DFT results

Calculations on the trigonal Ce2ZrO6 (0001) surface (P-3m1, trigonal) with DFT-r2SCAN yield a surface formation energy of 0.75 J m⁻².
With r²SCAN+rVV10, we obtain for the orthorhombic Y3ThAs4 (010) surface (Cmmm, orthorhombic) a surface formation energy of 0.95 J m⁻².
Calculations on the Heusler Co2FeGe (111) surface with r²SCAN+rVV10 yield a surface formation energy of 2.70 J m⁻².
With DFT-r2SCAN, we obtain for the tetragonal CdIn2GeAs4 (001) surface (I-4, tetragonal) a surface formation energy of 0.75 J m⁻².
With r²SCAN+U, we obtain for the (100) surface of CuNbO3F (P-1) a surface formation energy of 0.66 J m⁻².
With r²SCAN+rVV10, we obtain for the (310) surface of Cu2SnSe2S (Cmc21) a surface formation energy of 0.46 J m⁻².
With DFT-r2SCAN, we obtain for the tetragonal LiTi7Al24 (100) surface (P4/mmm, tetragonal) a surface formation energy of 1.76 J m⁻².
With DFT-r2SCAN, we obtain for the (101) surface of BaS3 (P-421m) a surface formation energy of 0.37 J m⁻².
With r²SCAN+rVV10, we obtain for the orthorhombic YNiGa (210) surface (Pnma, orthorhombic) (no spin) a surface formation energy of 1.60 J m⁻².
Calculations on the tetragonal La3Ni4P4O2 (107) surface (I4/mmm, tetragonal) (no spin) with DFT-r2SCAN yield a surface formation energy of 1.12 J m⁻².
Calculations on the tetragonal Ta4VSi3 (310) surface (I4/mcm, tetragonal) with DFT-r2SCAN yield a surface formation energy of 2.71 J m⁻².
With r²SCAN+rVV10, we obtain for the (110) surface of Sc2GeSe4 (Fd-3m) a surface formation energy of 0.60 J m⁻².
Calculations on the orthorhombic ZnAl2GeN4 (010) surface (Pmn21, orthorhombic) with DFT-r2SCAN yield a surface formation energy of 1.98 J m⁻².
Calculations on the triclinic Mn3Fe (011) surface (P1, triclinic) with DFT-r2SCAN yield a surface formation energy of 1.89 J m⁻².
With DFT-r2SCAN, we obtain for the monoclinic HfTeO5 (110) surface (C2/c, monoclinic) (remark: may be polar) a surface formation energy of 1.40 J m⁻².
With DFT-r2SCAN, we obtain for the monoclinic YAl7N8 (021) surface (Cm, monoclinic) a surface formation energy of 1.81 J m⁻².